Simulation summary

compound, space group, case, theory, formation energy [eV per atom]
CsMn4As3, P4/mmm, -, r²SCAN+rVV10, -0.58
V3Mn2Ge3O, P6_3/mcm, -, r2SCAN, -0.64
HgCdOCl2, P3m1, -, rev-vdW-DF2, -0.83
zinc iron titanium oxide ZnFeTi2O6, P1, -, r²SCAN+U, -2.63
Y2HfO5, C2/m, -, HSE06, -3.64
Tl2OsSbO6, Imm2, -, r2SCAN, -1.18
Sr4Co3IrO12, P1, -, r²SCAN+U, -1.98
cobalt fluoride Co5F14, C2, -, r2SCAN, -2.14
yttrium cobalt beryllium boride YCo2BeB5, Imm2, -, PBE, -0.38
cesium cadmium telluride Cs2Cd3Te4, Ibam, -, r²SCAN+rVV10, -0.87
Fe2AsSe3, C2/m, spin-paired calculation, r²SCAN+rVV10, -0.28
sodium calcium arsenide NaCaAs, P4/nmm, -, PBE, -0.76